PBEsol gives germanium incorporated on the zinc sublattice in ZnInGaO₄ (space group R3m) (ordered approximant, net defect charge +2 e) (remark: its small supercell probably lowers the symmetry) a distance from Ge to O (the 3 nearest O) of 1.82 Å, a stretching force constant between Ge and O (the 3 nearest O) of 14.9 eV/Å², a distance from Ge to O (the 4th nearest O) of 1.84 Å, a stretching force constant between Ge and O (the 4th nearest O) of 12.4 eV/Å², a distance from Ge to O (the 5th nearest O) of 2.37 Å and a stretching force constant between Ge and O (the 5th nearest O) of -2.5 eV/Å².
HSE06 predicts that germanium incorporated on the magnesium sublattice in periclase (MgO) (charge state q = 0) has a distance from Ge to O (the 6 nearest O) of 2.21 Å and a stretching force constant between Ge and O (the 6 nearest O) of 0.8 eV/Å².